First-principles data

[r2SCAN] Sr-Au-In compound SrAuIn4 (space group Cmcm, #63): shear modulus = 24 GPa, Young's modulus E = 62 GPa
[r2SCAN] magnesium aluminum titanium nitride (MgAl4Ti5N10) (space group P3m1, #156): shear modulus = 146 GPa, Young's modulus E = 362 GPa
[r2SCAN] rock salt protactinium monocarbide: shear modulus = 85 GPa, Young's modulus E = 220 GPa
[r2SCAN] calcium beryllium germanide (CaBeGe) (space group P63/mmc, #194): shear modulus = 56 GPa, Young's modulus E = 131 GPa
[r2SCAN] zirconium molybdate (space group P-3m1, #164): shear modulus = 13 GPa, Young's modulus E = 34 GPa
[PBEsol] K2MgSb (space group P4/nmm): shear modulus = 8 GPa, Young's modulus E = 19 GPa
[r2SCAN] molybdenum borocarbide (space group Cmcm, #63): shear modulus = 196 GPa, Young's modulus E = 493 GPa; vs experiment: Young's modulus 460 GPa (orthorhombic)
[r2SCAN+D4] hafnium dichloride (space group P63/mmc, #194): shear modulus = 24 GPa, Young's modulus E = 59 GPa
[r2SCAN] zirconium beryllium boride (Zr3BeB5) (space group P-6m2, #187): shear modulus = 204 GPa, Young's modulus E = 469 GPa
[r2SCAN+rVV10] distorted-rutile niobium dioxide (space group I41/a, #88): shear modulus = 91 GPa, Young's modulus E = 242 GPa; vs experiment: shear modulus 97.7 GPa (tetragonal, 298 K, Hill average from single-crystal constants, ultrasonic pulse)
[r2SCAN+U] MnSc2GeO6 (space group R3, #146): shear modulus = 88 GPa, Young's modulus E = 229 GPa
[r2SCAN+rVV10] tin germanide (Sn3Ge) (space group P-4m2, #115): shear modulus = 29 GPa, Young's modulus E = 72 GPa
[r2SCAN] YZrB4 (space group P6/mmm): shear modulus = 201 GPa, Young's modulus E = 453 GPa
[r2SCAN] silicon phosphide (space group I4/m, #87): shear modulus = 36 GPa, Young's modulus E = 84 GPa
[r2SCAN] potassium sodium oxide (K3NaO) (space group Pm-3m, #221): shear modulus = 9 GPa, Young's modulus E = 22 GPa
[r2SCAN] Be5Si2N6 (space group C2/c): shear modulus = 179 GPa, Young's modulus E = 424 GPa